Simulation summary

- gaseous Ru(EtCp)Me(CO), name: carbonyl(ethylcyclopentadienyl)(methyl)ruthenium: ωB97M-V without VV10//ωB97X-D3(BJ) magnitude of the dipole moment 2.70 D